Computed values

With optB88-vdW, we obtain for a Te substitutional on Cl in KCl (1 in 16) a net spin magnetization integrated over the cell of 0.998 μB and a maximum atom-resolved spin moment of 0.426 μB.
Calculations on a 2D sheet of SiSSe (#156) (5 layers) with PET-MAD-S 1.6+D3(BJ) (machine-learned potential) yield a cleavage energy Ecl of 0.41 J m-2.